Task: estimate the r²SCAN+rVV10 result for the removal of one surface atom as NH3(g) on AlN(10-10), with one OH on each top Al and one H on each top N, after adsorbing 4.3 HCl per nm² (0.93 nm² cell) (remark: not checked against measurements; a rebuilt layer, which a real surface needn't reach; an upper bound; the starting surface has a lower form).
Answer: energy required for removal at the least strongly held site found, any ligands being taken from the surface 2.45 eV

Task: estimate the r²SCAN+rVV10//rev-vdW-DF2 result for NH adlayer on Si-terminated NiSi2(111) (1.15 nm² cell) (remark: not checked against measurements; lies above a mixture of thinner and denser layers in rev-vdW-DF2).
Answer: E_f per adsorbate at 3.5 nm⁻² (average, referenced to NH3(g) and H2(g)) 0.36 eV

Q: What does HSE06 on r²SCAN geometries give for H-free amorphous silicon oxycarbide (9% C) with one extra Ca atom (charge 0, mean over cells' lowest sites) (remark: not checked against measurements; the glass is a bond-switching model)?
A: The insertion energy relative to an isolated Ca atom is -3.20 eV.

Q: What does HSE06 ΔSCF on r²SCAN+rVV10 geometries give for an N atom (in C6H18HfMgN3O; bonded to 2 C and Hf; one of 2 alike) of the adsorbed product of the step Mg-O-H* + Hf(NMe2)4 → Mg-O-Hf(NMe2)3* + HNMe2 (earlier: MgCp2 binds at O-H and loses Cp as CpH, then H2O replaces the grafted group's Cp with OH, releasing CpH) on α-cristobalite SiO2(101) slab with single (Q3) silanols at a coverage of 4.9 nm⁻² (coverage 0.61 per nm²) (remark: its lab check passed, but had no case like this; the product may have lower forms)?
A: The N 1s binding energy (referenced to the vacuum level of the adsorbate-free surface, calibrated to one measured line) is 403.58 eV.

Task: estimate the PW6B95-D3(BJ)//ωB97X-D3(BJ) result for the gas-phase reaction CH3C(O)OH + Si(OH)3(Si(OH)3) → SiH(OH)3 + Si(OH)3(OC(O)(CH3)) (second reactant: a molecular model of an oxygen vacancy, which is an Si-Si bond; surface modeled: silica) (remark: not checked against measurements).
Answer: H(TS) − H(separated reactants) at 298 K on the singlet (S = 0) surface 105.1 kJ mol⁻¹

Task: estimate the r²SCAN-D4//ωB97X-D3(BJ) result for gaseous Ir(N(CH3)2)F5 (remark: spin-contaminated; strong spin-orbit coupling is left out).
Answer: energy of the quartet relative to the doublet 19.5 kJ/mol

Q: What does ωB97M-V//ωB97X-D3(BJ) give for the gas-phase dissociation Hf(iPr)Cl3⁺ → HfCl3⁺ + iPr (remark: not checked against measurements)?
A: The dissociation energy at 0 K is 2.24 eV.

Task: estimate the ωB97M-V//ωB97X-D3(BJ) result for removal of one neutral iodine atom from WOI⁺ in vacuum to leave WO⁺ (remark: not checked against measurements).
Answer: dissociation energy at 0 K 2.76 eV

Task: estimate the DFT-r2SCAN result for an extra Cl atom in amorphous Ti37Al27C36 (in one cell, at the highest saddle of the easiest endless path, with nearby atoms Al 2.13, Al 2.28, Ti 2.35 Å away) (remark: a learned potential made the glass).
Answer: Bader effective charge of Cl -1.16 e, Cl partial volume (approx.) 24.4 Å^3 and max. displacement u_max of the host atoms (reached by Al) 0.98 Å

Q: What does DFT-r2SCAN give for Hf0.5Zr0.5O2 in space group Pca2₁ (No. 29) (stress-free, one quasi-random Hf16Zr16O64 cell, uniform polarization reversal with oxygen crossing the cation planes, through Pbcm) (remark: not checked against measurements)?
A: The polarization reversal barrier is 161.8 meV per formula unit and the Ps along c (ΔP/2) is 68.5 μC cm⁻².

Task: estimate the r²SCAN + T-matrix and Boltzmann transport result for a N dopant on an O site (NO) in bixbyite In2O3 (charge +3, 2 unpaired electrons, N relaxed off the site, no free-carrier scattering) (remark: this method missed its lab check on dopants that give free carriers; the defect's scattering is probably a little low; leaves out scattering by the defect's spin or reorientation; rough, as an atom is too loosely held to be harmonic).
Answer: n_defect for a 10% reduction in κL at 300 K 1.2e+19 cm⁻³ and n_defect for a 50% reduction in κL at 300 K 2.1e+20 cm⁻³

Q: What does r²SCAN+rVV10 give for a shorted capacitor of wurtzite Al0.67Sc0.33N (0001) between Ti-ended TiN(111) electrodes (8 cation planes thick, ordered alloy with zigzag chains of the rarer cation, rock-salt TiN strained to fit the film, single domain, with 1/3 N added for each outermost cation at its top interface, polarized away from the top interface, planes counted from the interface that the polarization points away from) (remark: not checked against measurements; the electrode is strained by up to 5.6%; an interface reacted)?
A: The layer-resolved out-of-plane cation–anion polar shift (cation layer 1) is 0.91 Å, the layer-resolved out-of-plane cation–anion polar shift (cation layer 2) is 0.58 Å, the layer-resolved out-of-plane cation–anion polar shift (cation layer 3) is 0.55 Å, the layer-resolved out-of-plane cation–anion polar shift (cation layer 4) is 0.57 Å, the layer-resolved out-of-plane cation–anion polar shift (cation layer 5) is 0.57 Å and the layer-resolved out-of-plane cation–anion polar shift (cation layer 6) is 0.56 Å.

Q: What does DFT-r2SCAN give for an O vacancy near the interface of SiO2 on relaxed Si0.25Ge0.75(001) (0.1 Å into the Si0.25Ge0.75 from interface 1, total charge 0, reaction: Si-Si + H2O → Si-OH + H-Si) (remark: one path at one site in one model; not checked against measurements)?
A: The Ea,fwd is 2.07 eV, the ETS − EFS is 1.81 eV and the reaction energy is 0.26 eV.

Task: estimate the r²SCAN with HSE06 band edges result for a C dopant on a Ge site (CGe) in ordered Ge0.25Si0.75 in P-4m2, no. 115 (an ordered alloy, in the growth that favours it most, with chemical potentials relative to the elements of -0.59 eV for C and 0 eV for Ge) (remark: not checked against measurements).
Answer: E_f(q = 0, EF = E_VBM) 2.12 eV and formation energy with the Fermi level at midgap 2.12 eV

Q: What does PBE0-D3(BJ)//ωB97X-D3(BJ) give for electron-impact cracking of CoF(NH2) gas to CoF⁺ + NH2 + 2e⁻ (remark: not checked against measurements)?
A: The thermodynamic threshold energy at 0 K is 12.16 eV.

Task: estimate the ωB97M-V/SMD//B3LYP-D4 result for the reaction of water with SiH(SiH3)2-Br (a cluster model for silicon previously etched with a halogen) that breaks the Si-Br bond in aqueous solution (3 further explicit waters, in pure water, associative path) (remark: this method missed its lab check; rough, as its top isn't a saddle).
Answer: overall free-energy barrier ΔG‡ (25 °C, largest climb from the reactants or any earlier minimum) 22.8 kJ mol⁻¹ and log10 of the per-bond transition state theory rate in s⁻¹ at 25 °C in pure H2O 8.8

Q: What does rev-vdW-DF2//r²SCAN+rVV10 give for H2 adsorbed on non-crystalline Al2O3 with 7.2 OH nm⁻², on which O-H* + MoOCl4 → O-MoOCl3* + HCl has taken place (1.11 nm² cell) (remark: not checked against measurements; one patch of a glass that a learned potential made; the slab has a lower form)?
A: The E_ads of the molecule (negative = bound) is -0.11 eV.

Task: estimate the LAK on r²SCAN geometries result for a Zn atom (bonded to 5 O; 3.64 Å from the defect) at an O vacancy holding one H (charge +1; as H on metal; the missing O was bonded to 4 In; nearest metals In at 2.1 Å, In at 2.3 Å, In at 2.3 Å, In at 2.5 Å and Ga at 3.5 Å) in amorphous In-Ga-Zn oxide (In:Ga:Zn = 3:1:2) (remark: such values missed their lab check; a learned potential made the glass).
Answer: ⁶⁷Zn quadrupole coupling C_Q (eQV_zz/h) 21.7 MHz

Task: estimate the DD-PBE0 result for diffusion of the pair of substitutional Ge and a vacancy on Si sites along the Σ5 (310)[001] symmetric tilt grain boundary in diamond-cubic Si (charge 0) (remark: not checked against measurements; its electronic state is unsure; not relaxed in its magnetic state).
Answer: energy change on moving the defect from bulk silicon to its segregation site (negative if trapped) -1.63 eV

Q: What does optB86b-vdW on r²SCAN geometries give for Ti diffusion by exchange with a vacancy in TaN in P-6m2, no. 187 (on Ta's site, paired with a vacancy of Ta) (remark: the same calculation in r2SCAN missed its lab check; a lower path may be missing)?
A: The activation energy of diffusion at a fixed vacancy concentration is 3.51 eV.

Task: estimate the r²SCAN+rVV10 result for rutile TiO2 with 4 Ti replaced by Ga and 4 by Sb in a supercell of 8 formula units (lowest arrangement found, stress-free, space group P-421m, the ideal rutile cell's axes a ≤ b) (remark: this method missed its lab check; undoped rutile TiO2 comes out much too soft).
Answer: a-axis soft-mode frequency 267 cm^-1, polar soft-mode frequency ωSM along b 267 cm^-1, c-axis soft-mode frequency 331 cm^-1, relative contribution of the soft mode to the lattice dielectric constant along a 0.60, fraction of the b-axis ionic permittivity due to the soft mode 0.60 and soft-mode share of the c-axis lattice permittivity 0.16

Q: What does optB88-vdW//rev-vdW-DF2 give for MoF2* on Mo(111) (remark: the same calculation in rev-vdW-DF2 missed its lab check)?
A: The formation energy w.r.t. Mo(s) + HF(g) + H2(g) is -3.33 eV.

Task: estimate the RPBE//rev-vdW-DF2 result for SiH3N(C(CH3)(NCH(CH3)2))(CH(CH3)2) adsorbed on Si-terminated CoSi2(111) (remark: the same calculation in rev-vdW-DF2 missed its lab check).
Answer: adsorption energy E_ads (negative = bound) 0.90 eV and formation energy with CH4(g), NH3(g), SiH4(g) and H2(g) as reference species 9.21 eV

Q: What does LAK on r²SCAN geometries give for an In atom (bonded to 5 O and 1 H; to 5 O without the defect; 1.79 Å from the defect) at interstitial H (charge -1; as H on metal; nearest metals Zn at 1.7 Å, In at 1.8 Å, Zn at 2.8 Å, In at 2.8 Å and Ga at 2.9 Å) in InGaZnO4 in the amorphous phase (remark: such values missed their lab check, which had only other elements; a learned potential made the glass; usually not the lowest form at this charge; the sign means little, as η is near 1)?
A: The indium-115 quadrupolar coupling C_Q is -344 MHz.